Co₃NiH in #221 by DFT-PBEsol -> calculated band gap 0.00 eV
Bi₈S₃ in #166 by DFT-HSE06 -> calculated band gap 0.00 eV
CsKCoO₃ in #11 by r2SCANh -> calculated band gap 2.56 eV
LiLuF₄ in #88 by DFT-r2SCAN -> calculated band gap 8.01 eV [experimental value: band gap = 11.0 eV (scheelite)]
Ba₂MgCl₆ in #162 by r2SCAN0 -> calculated band gap 6.89 eV
TlI7 in P2/m, start: r²SCAN by GW (G₀W₀@r2SCAN) -> calculated band gap 1.67 eV
antifluorite Mg₂Pb by DFT-HSE06 -> calculated band gap 0.25 eV
Mn₂Cl₅ in #15 by r2SCAN+U+rVV10 -> calculated band gap 0.00 eV
tetragonal BaO2 in I4/mmm by DFT-HSE06 -> calculated band gap 3.72 eV
Ag2MnF6 in P-31m by r2SCAN+U -> calculated band gap 1.51 eV
MgIn₂Se₄ in #166 by DFT-HSE06 -> calculated band gap 1.29 eV
LiSbS₂ in #33 by DFT-HSE06 -> calculated band gap 1.21 eV
RbNa₃O₂ in #129, start: r²SCAN by GW (G₀W₀@r2SCAN) -> calculated band gap 4.29 eV
Li₂BeTeBr₂ in #156 by DFT-HSE06 -> calculated band gap 3.07 eV
CdBrF in #59 by DFT-HSE06 -> calculated band gap 3.21 eV
PbBO₃ in #148 by DFT-r2SCAN -> calculated band gap 1.79 eV
TlTcCl₄ in #12 by DFT-r2SCAN -> calculated band gap 0.57 eV
BaH2 in P4/nmm by DFT-HSE06 -> calculated band gap 3.58 eV
RbLu₂F₇ in #74 by DFT-HSE06 -> calculated band gap 6.91 eV
K₂PdBr₂F₂ in #65 by DD-r2SCANH with spin-orbit coupling -> calculated band gap 3.64 eV
TlBi₂O₄Br in #125 by DFT-HSE06 -> calculated band gap 2.26 eV
Ni7In2Si8O26 in P-1 by r2SCAN+U -> calculated band gap 3.56 eV
TcCl₂F₂ in #113 by DFT-HSE06 -> calculated band gap 2.82 eV
Cu₃O₄ in #14 by DFT-HSE06 -> calculated band gap 0.00 eV